DFT results

a-GaZnO (Ga:Zn = 5:1), O atom (bonded to 3 Ga and 1 Zn at 1.87 to 2.18 Å), sample 5, generated by quenching, no defect introduced | LAK on r2SCAN geometries (remark: such values missed their lab check; a learned potential made the glass) | quadrupole coupling C_Q of ¹⁷O -2.75 MHz
surface reaction CH3NCH_ads → CH3N_ads + CH_ads at the Co/Si-terminated (110) surface of CoSi2 | harmonic transition-state theory on rev-vdW-DF2 (remark: this method missed its lab check on barriers) | log10 of the forward rate constant in s⁻¹ (200 °C) 2.4 | log10 of the forward rate constant in s⁻¹ (300 °C) 4.2 | log10 of the forward rate constant in s⁻¹ (400 °C) 5.4 | log10 of the backward rate constant in s⁻¹ (300 °C, per site at unit coverages) -0.6